Simulation summary

formula, system, method, remark, d_min(Ir-Ti) across the interface [Å]
coincidence interface of Ir(111) with Ti(0001), "matched at 16:13 surface cells, rotated by 13.9°, Ti strained by 2.7% and 2.7%", r²SCAN, an idealized interface; the interface's composition is only metastable, 2.37